Calculated properties

At the PBE level, cubic BaSrTiSnO<sub>6</sub> (F-43m, no. 216) (remark: doubtful: it includes the strain energy of another functional's geometry) shows a formation energy of -2.56 eV/atom.